TPSS predicts that monoclinic Al7Ni5Pt2 in P2/m (remark: doubtful: it includes the strain energy of another functional's geometry) has an energy of formation of -0.74 eV per atom.
LDA+SOC gives the (001) surface of InSn2 in I4/mmm (22.1 Å film) a density of states within about 0.2 eV of the Fermi level of 0.533 states/eV per atom.